DFT results

rutile TiO2 with 1 B for Ti and 1 F for O in 16 formula units, lowest arrangement found, stress-free, space group P1, the ideal rutile cell's axes a ≤ b by DFT-LDA (remark: not checked against measurements; the rutile cell can't hold a distortion that may lower it; the cell is polar, so this may be a frozen ferroelectric's response; undoped rutile TiO2 comes out much too soft; includes local shifts around the defects) → ionic polarization from formal charges 16.4 μC/cm²
A-lanthanum oxide, cobalt-on-lanthanum substitution by HSE06 hybrid DFT (remark: less sure for a partly filled d or f shell; r2SCAN misplaces the host's 4f levels; the host's gap may be too narrow; this method missed its lab check) → transition level above valence band (+3/+1) 0.93 eV, transition level below conduction band (+3/+1) 4.30 eV, transition level above valence band (+1/0) 0.99 eV, transition level below conduction band (+1/0) 4.25 eV, transition level above valence band (0/-1) 2.10 eV, transition level below conduction band (0/-1) 3.14 eV
amorphous 5:1:3 indium-gallium-zinc oxide, O atom (bonded to 2 In and 2 Zn at 1.97 to 2.16 Å), defect-free, quenched sample 5 by LAK on r2SCAN geometries (remark: such values missed their lab check; a learned potential made the glass) → quadrupole coupling C_Q of ¹⁷O -1.61 MHz
RuTi (space group #221), nitrogen interstitial defect, under 1 bar of N2, if no compound forms by PBEsol on rescaled r2SCAN geometries (remark: not checked against measurements; beyond the dilute limit, so only a formal value) → log10 of the solubility in N atoms per host atom (100 °C) 1.0, log10 of the solubility in N atoms per host atom (400 °C) -1.3
adsorbed Ta monomer on W(110) stretched biaxially by 1.5% by transition-state theory on RPBE with r2SCAN+rVV10's prefactor (remark: not checked against measurements) → rate per path of hopping in the easiest direction (25 °C) 0.40 s⁻¹, rate per path of hopping in the easiest direction (100 °C) 130 s⁻¹, rate per path of hopping in the easiest direction (250 °C) 99000 s⁻¹, rate per path of hopping in the easiest direction (400 °C) 3.9e+06 s⁻¹
cobalt (space group #225), Ag solute atom at the (111) surface, unreconstructed, with the B step (close-packed, with a triangular microfacet), on the vicinal (332) surface with terraces 11.3 Å wide, one Ag per 7.3 Å of step, with Ag in place of a top-layer Co atom in the terrace's middle by r2SCAN+rVV10 on rescaled PBEsol geometries → magnetic moment of Ag 0.0 μB
one Se atom on free-standing graphene with a four-atom hole (one C and its three neighbours) by rev-vdW-DF2 on r2SCAN+rVV10 geometries (remark: r2SCAN+rVV10 missed the one such barrier measured; bonds of the sheet break open; a lower site may be missing; only between two bound sites, not for getting free; partly strain, at r2SCAN+rVV10's lattice constant) → barrier to pass through the sheet from where it lands 0.51 eV
H interstitial at the (114)[1-10] symmetric tilt GB in C11b MoSi2, one solute atom per 0.81 nm² by r2SCAN meta-GGA (remark: not checked against measurements; the fracture surfaces are metastable; the host has moments that may be an artifact) → Rice-Wang change in the work of separation per solute atom (negative if embrittling) (solute at its most stable site on either fracture surface) -0.93 eV, change in the work of separation per area (solute at its most stable site on either fracture surface) -0.18 J/m², free-surface segregation energy from an interstitial site in bulk MoSi2 (negative if bound) (solute at its most stable site on either fracture surface) -1.77 eV